DFT results

Sn2WCrS8, freestanding sheet, in-plane ε_xx = ε_yy = +1.5% / PBEsol (remark: doubtful) / work function Φ: 3.89 eV